DFT results

compound & symmetry & functional & CIELAB lightness & a* & b* & chroma C* \\
\hline
Ba$_2$Ca$_2$Ni$_3$C$_5$ & C2/m & r2SCAN & 64 & 2 & 0.00 & 2 \\
VRuIrGa & F$\bar{4}$3m & r2SCAN & 80 & -1 & 2 & 3 \\
LaTaIr & P4/nmm & r2SCAN & 74 & -1 & 3 & 3 \\
Sc4NiC2Bi & P-6m2 & r2SCAN & 75 & -3 & 3 & 4 \\